{"compound": "Li8O2BrCl3", "space_group": "Amm2", "method": "LAK", "remark": "doubtful", "directional harmonic mean hole mass ⟨1/mh*⟩⁻¹ [m0]": 2.172}
{"compound": "SnSiS3", "space_group": "R3c", "method": "rev-vdW-DF2", "directional harmonic mean hole mass ⟨1/mh*⟩⁻¹ [m0]": 0.389}
{"compound": "Ag₃AuCa₂S₈Si₂", "space_group": "P2", "method": "SCAN+rVV10", "directional harmonic mean hole mass ⟨1/mh*⟩⁻¹ [m0]": 1.156, "optical transition energy (median) [eV]": 5.828}
{"compound": "S₄SnZr", "space_group": "C2/m", "system": "isolated sheet, 1-layer", "method": "TASK", "directional harmonic mean hole mass ⟨1/mh*⟩⁻¹ [m0]": 0.415}
{"compound": "AcZnPO", "space_group": "P4/nmm", "method": "r²SCAN+D3(BJ)", "directional harmonic mean hole mass ⟨1/mh*⟩⁻¹ [m0]": 0.415}
{"compound": "MoS₃SeW", "space_group": "Pmn2₁", "method": "rVV10", "directional harmonic mean hole mass ⟨1/mh*⟩⁻¹ [m0]": 0.785}
{"compound": "BrLiO₂Po", "space_group": "P2₁/m", "method": "DFT (PBEsol)", "remark": "doubtful", "directional harmonic mean hole mass ⟨1/mh*⟩⁻¹ [m0]": 2.611}
{"compound": "S₃Sb₂", "space_group": "P2₁/m", "system": "isolated sheet, 1-layer", "method": "DFT-LDA", "directional harmonic mean hole mass ⟨1/mh*⟩⁻¹ [m0]": 0.169}
{"compound": "GaAl4PAs4", "space_group": "Imm2", "method": "r2SCAN meta-GGA", "directional harmonic mean hole mass ⟨1/mh*⟩⁻¹ [m0]": 0.262}
{"compound": "ordered MoSe₀.₅Te₁.₅", "space_group": "P2/m", "system": "isolated sheet, 2L", "method": "rVV10", "directional harmonic mean hole mass ⟨1/mh*⟩⁻¹ [m0]": 0.705}
{"compound": "Al2SeS2", "space_group": "Cc", "method": "HSE06 hybrid DFT", "directional harmonic mean hole mass ⟨1/mh*⟩⁻¹ [m0]": 1.125, "mixing enthalpy with respect to Imm2 Al₂S₃ and Imm2 Al₂Se₃ [meV atom⁻¹]": 4.636}
{"compound": "BiSbSe₃", "space_group": "Pmn2₁", "method": "r²SCAN+D3(BJ)", "directional harmonic mean hole mass ⟨1/mh*⟩⁻¹ [m0]": 0.809}
{"compound": "ordered PbS₀.₆Te₀.₄", "space_group": "R-3m", "method": "SOGGA", "directional harmonic mean hole mass ⟨1/mh*⟩⁻¹ [m0]": 0.140}
{"compound": "Na3LiAu4Br8", "space_group": "R-3m", "method": "DFT (PBEsol)", "remark": "doubtful", "directional harmonic mean hole mass ⟨1/mh*⟩⁻¹ [m0]": 1.560}
{"compound": "AgCu₂InSe₄Ti", "space_group": "P-42m", "method": "DFT (PBEsol)", "directional harmonic mean hole mass ⟨1/mh*⟩⁻¹ [m0]": 1.282, "frequency of the highest optical mode at Γ in the computed cell [1/cm]": 338.5}
{"compound": "Ag4AlGa3Se8", "space_group": "P1", "method": "HSE06 hybrid DFT", "directional harmonic mean hole mass ⟨1/mh*⟩⁻¹ [m0]": 0.370, "mixing enthalpy with respect to Pna21 AgAlSe₂ and Pna21 AgGaSe₂ [meV atom⁻¹]": 0.566}
{"compound": "PtSSe₃Zr", "space_group": "Pm", "system": "isolated sheet, 1-layer", "method": "r²SCAN+D3(BJ)", "remark": "doubtful", "directional harmonic mean hole mass ⟨1/mh*⟩⁻¹ [m0]": 0.361}
{"compound": "Cl₃Co", "space_group": "C2/m", "system": "isolated sheet, 2L", "method": "HSE06 hybrid DFT", "remark": "doubtful", "directional harmonic mean hole mass ⟨1/mh*⟩⁻¹ [m0]": 1.681}
{"compound": "AgCu₃S₈Sb₄", "space_group": "Pm", "method": "r2SCAN meta-GGA", "directional harmonic mean hole mass ⟨1/mh*⟩⁻¹ [m0]": 1.724, "mixing enthalpy with respect to Pnma CuSbS₂ and Pnma AgSbS₂ [meV atom⁻¹]": 4.032}
{"compound": "Ba3SrCu2As2O2", "space_group": "Pm", "method": "r²SCAN+rVV10", "directional harmonic mean hole mass ⟨1/mh*⟩⁻¹ [m0]": 0.384, "mixing enthalpy with respect to P21/m Ba₂CuAsO and P21/m Sr₂CuAsO [meV atom⁻¹]": 15.65}
{"compound": "ordered Hg₀.₇₅Zn₀.₂₅Se", "space_group": "I-42m", "method": "HSE06 hybrid DFT", "directional harmonic mean hole mass ⟨1/mh*⟩⁻¹ [m0]": 0.088}
{"compound": "Ba₂HfS₂Se₂", "space_group": "I4/mmm", "method": "sX-LDA", "remark": "doubtful", "directional harmonic mean hole mass ⟨1/mh*⟩⁻¹ [m0]": 0.787}
{"compound": "FFr₂H₃Ni", "space_group": "Fmm2", "method": "HSE06 hybrid DFT", "remark": "doubtful", "directional harmonic mean hole mass ⟨1/mh*⟩⁻¹ [m0]": 6.846}
{"compound": "CoCs₂FS₂", "space_group": "P-3m1", "method": "r²SCAN+rVV10", "remark": "doubtful", "directional harmonic mean hole mass ⟨1/mh*⟩⁻¹ [m0]": 2.544}